| Formula | Symmetry | Case | Theory | Remark | p contribution to the site's PAW-sphere spin magnetisation [electrons] |
|---|---|---|---|---|---|
| monoclinic gallia | - | complex formed by a tin dopant on a gallium site and an iron dopant on a gallium site, charge +1, spin 5/2, on the Ga site with 6 O at a mean 2.00 Å and the Ga site with 6 O at a mean 2.00 Å, about C1 symmetry, nucleus: O with 2 Ga at 1.84 Å and 1 Fe at 1.93 Å, 1.93 Å from the atom with the most spin | HSE06 | - | 0.096 |
| monoclinic ZrO2 | P21/c | La on Zr's site next to Ta on Zr's site, charge +1, spin 1/2, about C1 symmetry, nucleus: O with 1 Ta at 2.02 Å, 1 Zr at 2.08 Å, 1 O at 2.09 Å and 1 La at 2.40 Å, 2.09 Å from the atom with the most spin | HSE06 | a lower, rearranged state exists | 0.343 |
| polar orthorhombic hafnium dioxide | Pca21 | scandium dopant on a hafnium site, charge +1, spin 1, about C1 symmetry, nucleus: O with 3 Hf at 2.06 to 2.16 Å, 2.67 Å from the atom with the most spin | HSE06 | a lower, rearranged state exists; the electron may be partly the host's own | 0.037 |
| theta-Al2O3 | C2/m | F on O's site next to interstitial H, charge +1, spin 1/2, on the O site with 3 Al at a mean 1.83 Å, about C1 symmetry, nucleus: O with 4 Al at 1.77 to 2.00 Å, 2.25 Å from the atom with the most spin | HSE06 | this charge is never the stable one | 0.026 |
| wurtzite AlN | P63mc | C on N's site next to Mg on Al's site, charge -1, spin 1/2, about C3v symmetry, nucleus: N with 4 Al at 1.88 to 1.92 Å, 2.94 Å from the atom with the most spin, mean of 3 alike | HSE06 | - | 0.027 |